{"formula": "Mo(110) on a MgWO₄(010) substrate", "xc": "r2SCAN+rVV10", "remark": "this method failed a lab check: a work of adhesion's change between two substrates", "work of separation [J/m²]": 1.15, "interfacial work of adhesion (bounded above by 2γ of the metal) [J/m²]": 1.15, "contact angle θ [deg]": 131}
{"formula": "MgO(100) on top of SrS₂(112)", "xc": "r2SCAN+rVV10", "work of separation [J/m²]": 0.658, "shortest film–substrate distance [Å]": 2.54, "interfacial dipole shift [eV]": -0.581}
{"formula": "Ba₃SnO(111) on top of hexagonal Co(0001)", "xc": "r2SCAN+rVV10", "work of separation [J/m²]": 2.20, "shortest film–substrate distance [Å]": 2.76, "Φ(film) − Φ(substrate) [eV]": -2.52}
{"formula": "Al(111) on top of cubic HfO₂(111)", "xc": "r2SCAN+rVV10", "remark": "this method failed a lab check: work of separation", "work of separation [J/m²]": 0.945}
{"formula": "AlSb(100) on top of P(010)", "xc": "r2SCAN+rVV10", "work of separation [J/m²]": 0.394, "shortest film–substrate distance [Å]": 2.62, "interfacial dipole shift [eV]": 0.629}
{"formula": "BaO(100) on top of CsPbCl₃(100)", "xc": "r2SCAN+rVV10", "work of separation [J/m²]": 0.696, "shortest film–substrate distance [Å]": 2.52, "interfacial dipole shift [eV]": -2.27}
{"formula": "LiF(100) on top of GaP(110), fit 2", "xc": "r2SCAN+rVV10", "work of separation [J/m²]": 0.152, "shortest film–substrate distance [Å]": 2.27, "interfacial dipole shift [eV]": -1.70}
{"formula": "In(110) on top of RbBr(100)", "xc": "r2SCAN+rVV10", "remark": "this method failed a lab check: work of separation", "work of separation [J/m²]": 0.234}
{"formula": "CuBr(110) on top of CuAlSe₂(110)", "xc": "r2SCAN+rVV10", "work of separation [J/m²]": 0.717, "shortest film–substrate distance [Å]": 2.30, "interfacial dipole shift [eV]": -0.145}
{"formula": "SrF₂(110) on top of Sr₃SiO(100)", "xc": "r2SCAN+rVV10", "work of separation [J/m²]": 0.693, "shortest film–substrate distance [Å]": 2.42, "interfacial dipole shift [eV]": -1.16}
{"formula": "Zr₂InN(0001) on top of ZnGa₂O₄(111)", "xc": "r2SCAN+rVV10", "remark": "this method failed a lab check: work of separation", "work of separation [J/m²]": 3.28}
{"formula": "CaO(100) on top of MgCN₂(01-12)", "xc": "r2SCAN+rVV10", "work of separation [J/m²]": 0.841, "shortest film–substrate distance [Å]": 2.13, "interfacial dipole shift [eV]": -0.992}
{"formula": "monoclinic Ga₂O₃(100) on top of AlGaAs₂(100) [zincblende (110)]", "xc": "r2SCAN+rVV10", "work of separation [J/m²]": 0.697, "shortest film–substrate distance [Å]": 1.85, "interfacial dipole shift [eV]": -0.556}
{"formula": "SrCl₂(110) on top of CuGaSe₂(110), fit 2", "xc": "r2SCAN+rVV10", "work of separation [J/m²]": 0.299, "shortest film–substrate distance [Å]": 2.26, "interfacial dipole shift [eV]": -1.28}
{"formula": "Ti(0001) on an YOF(0001) substrate", "xc": "r2SCAN+rVV10", "remark": "this method failed a lab check: a work of adhesion's change between two substrates", "work of separation [J/m²]": 1.03, "interfacial work of adhesion (bounded above by 2γ of the metal) [J/m²]": 1.03, "contact angle θ [deg]": 125}
{"formula": "P-3m1 SnS2(0001) on P42/mmc PtS(110)", "xc": "r2SCAN+rVV10", "work of separation [J/m²]": 0.438, "shortest film–substrate distance [Å]": 2.34, "interfacial dipole shift [eV]": -0.802}